Compound & Functional & Remark & Transition level above valence band (0/-1) [eV] & Transition level below conduction band (0/-1) [eV] & Transition level relative to the vacuum level (0/-1) [eV] \\
\hline
substrate-free 1L 2H-MoS$_{2}$ with one Re adatom & r2SCAN+rVV10 & the same atoms are lower as another defect; such values missed their lab check & 1.53 & 0.24 & -4.63 \\